Task: estimate the PBE0 result for LaAg2InO2Se2 in P4mm (in the LaAg2BiO2Se2 lattice).
Answer: calculated smallest direct gap 0.611 eV